First-principles data

LAK ΔSCF on r2SCAN geometries run on a-InGaZnO4 at a low density of 4.75 g/cm³, O atom (neighbours Zn at 1.89 Å (which has 4 O), In at 2.07 Å (5 O), In at 2.23 Å (5 O)), quenched structure 6, no defects (remark: not checked against measurements; a learned potential made the glass) finished: O 1s XPS binding energy shift vs. the mean over O atoms in the defect-free film = -0.69 eV